Computed values

WC gives Cs3H2F (space group Cmmm) an average volume per atom of 28.5 Å3/atom.
MACE-MPA-0 (machine-learned potential) predicts that Cs6OSe2 (space group No. 164) has an average volume per atom of 39.5 Å3/atom.
rSCAN gives LaNiAl (space group No. 187) an average DOS within approximately ±0.2 eV of the Fermi level of 0.859 states/eV per atom and an average Fermi velocity of 3.875 10⁵ m/s.
HSE gives CsBrF2 (space group No. 194) (on the lattice of CsIF2) a calculated lowest direct bandgap of 4.809 eV, a Voigt–Reuss–Hill shear modulus of 2.09 GPa, a Young's modulus (Voigt–Reuss–Hill average) of 5.83 GPa, a C11 of 12.65 GPa, a C12 of 5.62 GPa and a C13 of 7.74 GPa.